According to AM05, zeta-FeZn13 (+0.5% biaxial strain in the (001) plane) has a density of electronic states g(E) within roughly 0.4 eV on either side of the Fermi level of 0.280 states/eV per atom.

At the PBE+D3(BJ) level, W3VS8 (Pmm2, #25) shows a density of electronic states g(E) within roughly 0.4 eV on either side of the Fermi level of 0.235 states/eV per atom.